Crystal; Functional; Remark; Formation energy w.r.t. CH4(g) + NH3(g) + H2(g) [eV]
adsorbed CH3NC(CH3)NCH on Ru(0001); optB88-vdW//rev-vdW-DF2; the same calculation in rev-vdW-DF2 missed its lab check; 3.18